Simulation summary

Task: estimate the DFT-r2SCAN result for Na2IrF6 in P-31m.
Answer: largest spin moment on one atom 0.605 μB